Calculations on the reaction SiH3Cl(g) → SiH3* + Cl* (dissociative adsorption) at two neighbouring top atoms (bare Si and bare Si) on otherwise H-covered Si(111) (1.15 nm² cell) with transition-state theory on HSE06-D3(BJ)//r²SCAN+rVV10 (remark: r2SCAN+rVV10 missed its lab check on barriers) yield a log10 of the number of barrier crossings per second per free site from the gas at 1 Torr, 400 °C of 3.4, a log10 of the number of barrier crossings per second per free site from the gas at 1 Torr, 600 °C of 3.1, a log10 of the number of barrier crossings per second per free site from the gas at 1 Torr, 800 °C of 3.0, a log10 of the number of barrier crossings per second per free site from the gas at 1 Torr, 1000 °C of 3.0, a common logarithm of the rate constant in s⁻¹ for the adsorbed reactant to cross the barrier at 400 °C of 10.3 and a common logarithm of the rate constant in s⁻¹ for the adsorbed reactant to cross the barrier at 600 °C of 10.5.